Calculated properties

Ba-site-substituted BaTiO3 in the perovskite structure (1 Zn per 8 f.u.), P4mm, cell relaxed at zero pressure, pseudocubic frame with a ≤ b ≤ c by DFT (PBEsol) (remark: not checked against measurements; the cell is polar, so this may be a frozen ferroelectric's response; includes local shifts around the defects) -> point-charge polarization with formal ionic charges 38.7 μC/cm²
8-formula-unit perovskite SrZrO3 cell containing 2 H in interstitial positions and 1 vacant Sr site, cell relaxed to zero stress, most favorable configuration found, in space group Pm, pseudocubic coordinate system with a ≤ b ≤ c by DFT (PBEsol) (remark: not checked against measurements; the cell is polar, so this may be a frozen ferroelectric's response; includes local shifts around the defects) -> point-charge polarization with formal ionic charges 7.7 μC/cm²
anatase-phase TiO2 with 1 Ti replaced by In and 1 O replaced by Cl in a cell of 16 formula units, minimum-energy configuration among those sampled, fully optimized, Pm symmetry, axes as in undistorted anatase, ordered a ≤ b by DFT (LDA) (remark: not checked against measurements; the cell is polar, so this may be a frozen ferroelectric's response; includes local shifts around the defects) -> point-charge polarization with formal ionic charges 3.9 μC/cm²
BaTiO3–CaTiO3 perovskite superlattice with (001) orientation, 1 and 1 cation planes in turn, stress-free, space group Pmm2, pseudocubic axes a ≤ b by r2SCAN+rVV10 (remark: not checked against measurements; the cell is polar, so this may be a frozen ferroelectric's response) -> point-charge polarization with formal ionic charges 35.7 μC/cm²
nonstoichiometric perovskite SrZrO3 missing 1 Sr and 1 O per 8-formula-unit supercell, cell relaxed to zero stress, most favorable configuration found, in space group Pm, pseudocubic coordinate system with a ≤ b ≤ c by DFT (PBEsol) (remark: not checked against measurements; the cell is polar, so this may be a frozen ferroelectric's response; includes local shifts around the defects) -> point-charge polarization with formal ionic charges 7.1 μC/cm²
TiO2 in the rutile structure with Ti partially replaced by In and Ta (1 and 1, respectively, in 16 formula units), lowest in energy of the arrangements tried, relaxed to σ_ij = 0, Cm space group, indexed on the ideal rutile cell with a ≤ b by DFT (PBEsol) (remark: not checked against measurements; the rutile cell can't hold a distortion that may lower it; functionals disagree on how polar it is; the cell is polar, so this may be a frozen ferroelectric's response; undoped rutile TiO2 comes out much too soft; includes local shifts around the defects) -> point-charge polarization with formal ionic charges 10.3 μC/cm²